compound; symmetry; system; method; remark; result
TiI3* dissociation to TiI2* + I* on the TiN(100) surface exposing both N and Ti; -; -; harmonic transition-state theory on r2SCAN+rVV10//rev-vdW-DF2; "the same calculation in rev-vdW-DF2 missed its lab check on barriers; the saddle has no imaginary mode on a rigid slab"; "log10 k_f(200 °C) in s⁻¹ 6.2; log10 k_f(300 °C) in s⁻¹ 7.3; log10 k_f(400 °C) in s⁻¹ 8.1; log10 k_b (s⁻¹ per site, unit coverages) at 300 °C 11.1"
a-HfO2 (6.7 OH/nm²); -; "reaction O-H* + HfCl4 → O-HfCl3* + HCl at a full inhibitor layer of trimethoxy(propyl)silane (bound by Si(nPr)(OMe)3 + H* → SiC5H13O2* + CH4O; 2.5 per nm²), less one molecule per cell,, 1.19 nm² cell"; rev-vdW-DF2//r2SCAN+rVV10; "not checked against measurements; one patch of a glass that a learned potential made"; "transition-state energy relative to the separated reactants -0.72 eV; activation barrier relative to the adsorbed state 0.74 eV; ΔE_TS = E_TS(with inhibitor) − E_TS(without inhibitor), best site on each surface 0.59 eV; ΔE, separated reactants → adsorbed products -1.18 eV; reaction energy from the separated reactants to the separated products -0.78 eV"
Fe adatom on free-standing 1L 1H-TaS2 with one top-face S atom exchanged for O; -; where it lands from below; rev-vdW-DF2; the same calculation in r2SCAN+rVV10 missed its lab check; height above the mid-plane of the sheet -2.01 Å
H-passivated 4H-SiC(000-1) surface with bilayer steps; -; "reaction SiH4(g) + H* → SiH3* + H2(g) (exchange with a surface group; the molecule's Si atom gives one of its own H atoms to the leaving group, and takes the surface's) at a surface Si atom at a step's edge, 2.62 nm² cell"; transition-state theory on ωB97M-V//r2SCAN+rVV10; not checked against measurements; "log10 of the reaction rate per free site in s⁻¹ from the gas at 1 Torr and 1100 °C -2.6; log10 of the reaction rate per free site in s⁻¹ from the gas at 1 Torr and 1350 °C -1.2; log10 of the reaction rate per free site in s⁻¹ from the gas at 1 Torr and 1600 °C -0.2"
anatase TiO2:Be (1 Be replacing Ti, 1 O vacancy, 12-formula-unit cell); -; lowest arrangement found, stress-free, space group Cm, the ideal anatase cell's axes a ≤ b, single domain at 0 K and fixed strain; LDA; the same calculation in r2SCAN+rVV10 missed its lab check; "average total (electronic + ionic) dielectric constant 31.6; a-axis static dielectric constant 38.3; total (electronic + ionic) dielectric constant along b 33.5; c-axis static dielectric constant 23.0"
amorphous In-Zn oxide (In:Zn = 1:3); -; "O atom (neighbours Zn at 1.88 Å (which has 3 O), In at 2.13 Å (5 O), In at 2.26 Å (6 O), In at 2.41 Å (5 O); 2.52 Å from the defect) at an O vacancy (charge +1; the missing O was bonded to 2 In and 2 Zn; nearest metals Zn at 1.8 Å, In at 2.1 Å, Zn at 2.2 Å, In at 2.9 Å and Zn at 3.0 Å)"; LAK on r2SCAN geometries; "not checked against measurements; a learned potential made the glass; it may ionize in a larger cell; this form is never the stable one in HSE06"; "¹⁷O Fermi contact term -51.2 MHz; smallest-magnitude principal value of the ¹⁷O hyperfine tensor -41.9 MHz; ¹⁷O HFC tensor principal value of intermediate magnitude -42.2 MHz; ¹⁷O hyperfine coupling A_zz (largest-magnitude principal value) -69.6 MHz"
gaseous TiI3; -; name: titanium triiodide; PBE0-D3(BJ)//ωB97X-D3(BJ); not checked against measurements; "adiabatic ionization energy 8.30 eV; adiabatic EA 2.57 eV"
amorphous InGaZnO4; -; "O atom (bonded to 2 In and 2 Zn; 1.81 Å from the defect) at interstitial H (charge +1; as a hydroxyl; nearest metals Zn at 2.3 Å, Zn at 2.5 Å, In at 2.5 Å, In at 2.6 Å and In at 2.8 Å)"; LAK on r2SCAN geometries; "such values missed their lab check; a learned potential made the glass"; ¹⁷O QCC (C_Q) -3.23 MHz
antipolar orthorhombic (Pbca) ZrO2 with C on 12.5% of the cation sites; -; stress-free, one quasi-random Zr28C4O64 cell; PBEsol; not checked against measurements; "short lattice constant of the pseudocubic cell 5.019 Å; intermediate-length cell edge in the pseudocubic setting 5.115 Å; long-axis lattice parameter of the pseudocubic cell 5.281 Å"
Ru; P6_3/mmc; C interstitial, most stable site, C next to 6 Ru; r2SCAN; rough, from a coarse k-mesh; relaxation volume 8.0 Å3
Pd2B; Pnnm; r2SCAN structure, axes c < a < b; LAK + Boltzmann transport with a constant relaxation time; "the same calculation in r2SCAN missed its lab check on Hall coefficients for a constant mean free path; so anisotropic that a polycrystal's value can lie far from the mean"; "ordinary low-field Hall coefficient R_H for B ∥ a at 295 K (negative for electrons) 1.84 ×10⁻¹⁰ m³/C; ordinary Hall effect (OHE) coefficient in a weak b-axis magnetic field at 295 K (negative for electrons) -0.212 ×10⁻¹⁰ m³/C; ordinary part of the weak-field Hall coefficient at 295 K for H//c (R_H < 0 if electron-like) 1.08 ×10⁻¹⁰ m³/C; low-field ordinary Hall constant at 295 K, averaged over field directions (positive if hole-like) 0.904 ×10⁻¹⁰ m³/C"
bare rutile SnO2(110); -; "O atom (in ClMoO2; bonded to Mo) of the adsorbed product of the step MoO2Cl2 → MoO2Cl* + Cl*, coverage 0.78 per nm²"; HSE06 ΔSCF on r2SCAN+rVV10 geometries; "not checked against measurements; the product may have lower forms; less sure, as electrons probably drifted into a level that the hole pulls down"; O 1s binding energy shift relative to O bonded to Mo in gas-phase MoO2Cl2 -0.67 eV
2H-MoTe2; P6_3/mmc; P interstitial; HSE06; "a lower state may be missing; not converged with the cell's size; this method missed its lab check on levels"; spectral width of the emission at T = 300 K (h⁺ capture, initial q = 0) 0.24 eV
dissociative attachment process e + ReO2F → O⁻ + ReOF in the gas phase; -; -; B2GP-PLYP-D3(BJ)//ωB97X-D3(BJ); not checked against measurements; E_th (thermochemical, 0 K) 5.78 eV
SiI2 adsorbed on Si-terminated ZrSi2(021) (axes c < a < b); -; -; rev-vdW-DF2; this method missed its lab check; "adsorption energy ΔE_ads (exothermic negative) -2.54 eV; E_form (ref. HI(g), SiH4(g), H2(g)) -2.62 eV"
CH2OH adsorbed on Al/Sc-terminated Al3Sc(111); -; -; rev-vdW-DF2; -; "net atoms-in-molecules (AIM) charge of the adsorbate -0.73 e; ΔWF on adsorption, 1.16 nm² per adsorbate -0.39 eV; highest adsorbate normal-mode frequency (harmonic approximation) 3614 cm-1"
amorphous In-Ga-O with In:Ga = 1:1; -; "In atom (bonded to 6 O; 3.24 Å from the defect) at interstitial H (charge -1; as H on metal; nearest metals Ga at 1.6 Å, Ga at 2.0 Å, Ga at 2.8 Å, In at 3.2 Å and In at 3.2 Å)"; r2SCAN; "such values missed their lab check, which had only other elements; a learned potential made the glass; usually not the lowest form at this charge"; "nuclear quadrupole interaction constant C_Q(¹¹⁵In) -243 MHz; electric field gradient asymmetry parameter 0.42"
amorphous In-Ga-O with In:Ga = 1:5; -; O atom (bonded to 1 In and 2 Ga at 1.88 to 2.13 Å) (the lower in coupling of 2 such), defect-free, quenched sample 2; HSE06 on r2SCAN geometries; "such values missed their lab check; a learned potential made the glass"; ¹⁷O QCC (C_Q) 5.44 MHz
H-containing amorphous SiBCN (8 at.% H, simulated as Si28B24N54C8H10); -; reaction B-C + H2O → B-OH + H-C of one molecule with one B-C bond, at one 1.59 Å bond picked for a low transition state, with the attacked B bonded to 2 N and 1 C, and the leaving C to 3 B and 1 Si at angles of 99°, 116° and 126° to the bond; rev-vdW-DF2 on r2SCAN+rVV10 geometries; "the same calculation in r2SCAN+rVV10 missed its lab check on reaction energies; the glass is a bond-switching model; this glass's gap and easiest reactions may be those of defects"; reaction energy ΔE referenced to the isolated molecule and the bare glass, negative if favorable -1.61 eV
c-Si; -; Ga–C defect pair (Ga_Si–C_i), net spin 0 μB at charge +1 and 1 μB at charge 0, in a metastable form at charge 0; DD-r2SCAN; it has rearranged away from the named sites; "mass-weighted structural difference ΔQ = (Σ m_i ΔR_i²)^½ between charge states +1 and 0 8.76 amu^½ Å; largest single-atom relaxation between charge states +1 and 0 1.00 Å"
single interstitial Ta atom in a-TaC; -; relaxed from the largest voids, mean over sites; PBEsol on r2SCAN geometries; "not checked against measurements; a learned potential made the glass; the glass settled further at some sites"; formation energy in the Ta-rich limit (bulk Ta reference) -1.38 eV
bare (110) face of molybdenum; -; "reaction MoCl5 → MoCl4* + Cl* at a full inhibitor layer of methanethiol (bound by MeSH → CH3S* + ½ H2; 7.8 per nm²), 1.54 nm² cell"; rev-vdW-DF2//r2SCAN+rVV10; "not checked against measurements; an unconfirmed saddle"; transition-state energy relative to the separated reactants -0.66 eV
amorphous In-Zn oxide (In:Zn = 1:5); -; "O atom (bonded to 1 In and 3 Zn; 2.47 Å from the defect) at interstitial H (charge +1; as a hydroxyl; nearest metals Zn at 2.4 Å, Zn at 2.4 Å, Zn at 2.6 Å, Zn at 2.7 Å and Zn at 2.7 Å)"; r2SCAN; "not checked against measurements; a learned potential made the glass; without the cell's charged background, about 0.2 eV higher per unit of positive charge; with the core hole its sign may differ"; "O 1s binding energy shift in the initial-state approximation, relative to the O mean in the pristine film -0.07 eV; initial-state chemical shift of the O 1s XPS binding energy from the same atom's defect-free value 0.17 eV"
Si-N cleavage reaction in the SiN_x wet etch by aqueous HF (model cluster Si(OH)2F-NHSiH3); -; 3 further explicit waters, etchant at 1 mol/L, associative path; ωB97M-V/C-PCM//B3LYP-D4; this method missed its lab check; "Gibbs free energy of association of the separated reactants into the reactant complex at 25 °C 24.4 kJ/mol; free energy of TS1 with respect to the isolated reactants at 25 °C (Si–F formation with 2 H transfers) 51.8 kJ/mol; Gibbs energy change from the separated reactants to the first intermediate (adduct) at 25 °C 25.6 kJ/mol; relative free energy of the second transition structure (H transfer) at 25 °C, with the sum of the isolated reactants set to zero 30.0 kJ/mol; ΔG(separated reactants → adduct Int2) at 25 °C -16.8 kJ/mol; Gibbs energy ΔG of the Si–N bond-breaking transition state TS3 at 25 °C referenced to infinitely separated reactants -1.6 kJ/mol"
monoclinic Ga2O3; -; Co incorporated on the Ga sublattice, charge -1, spin 3/2, on the Ga site with 6 O at a mean 2.00 Å, about Cs symmetry, nucleus: Co with 6 O at 2.00 to 2.18 Å, part of the defect and with the most spin; HSE06; not checked against measurements; "⁵⁹Co NQCC -103 MHz; asymmetry parameter η 0.65"
amorphous In-Ga-Zn oxide (In:Ga:Zn = 2:1:1); -; "In atom (bonded to 5 O; to 6 O without the defect; 3.52 Å from the defect) at an O vacancy holding one H (charge +1; as H on metal; the missing O was bonded to 1 In and 2 Ga; nearest metals In at 1.9 Å, Ga at 2.4 Å, Ga at 2.7 Å, Zn at 3.2 Å and Zn at 3.3 Å)"; r2SCAN; "not checked against measurements; a learned potential made the glass; without the cell's charged background, about 0.2 eV higher per unit of positive charge; with the core hole its sign may differ"; "In 1s binding energy shift in the initial-state approximation, relative to the In mean in the pristine film 0.02 eV; initial-state chemical shift of the In 1s XPS binding energy from the same atom's defect-free value 0.06 eV"
gas-phase elimination of atomic hydrogen from GeHCl⁺ yielding GeCl⁺; -; -; ωB97M-V//ωB97X-D3(BJ); not checked against measurements; ΔE of dissociation at 0 K 0.71 eV
polar dissociation of an isolated WO2 molecule to WO⁺ and O⁻ by electron impact; -; -; ωB97M-V//ωB97X-D3(BJ); "not checked against measurements; spin-contaminated"; E_th (thermochemical, 0 K) 13.16 eV
gaseous Fe(nacnac)2; -; nacnac: N,N'-dimethyl-2,4-pentanediiminato; PBE0-D3(BJ); a ground state's spin is unsure; "Fe-N bond distance, center to ligand 1.995 Å; partial charge on the central Fe from IAO population analysis 1.30 e; atoms-in-molecules (AIM) charge of the central Fe atom 1.36 e"
single Ru adatom on diamond(111), with one H on each top C atom; -; -; PBEsol; "the same calculation in r2SCAN+rVV10 missed its lab check on metal adatoms; it has partly or wholly broken a bond of the surface"; atomic adsorption energy with respect to the isolated atom (negative means binding) -1.582 eV
the gas-phase dissociative electron attachment e⁻ + GeMe(NMe2) → Ge(NMe2)⁻ + CH3; -; -; r2SCAN-D4//ωB97X-D3(BJ); "not checked against measurements; a ground state's spin is unsure"; E_th (thermochemical, 0 K) 2.05 eV
gas-phase elimination of atomic bromine from SiBr3⁺ yielding SiBr2⁺; -; -; ωB97M-V//ωB97X-D3(BJ); not checked against measurements; ΔE of dissociation at 0 K 3.73 eV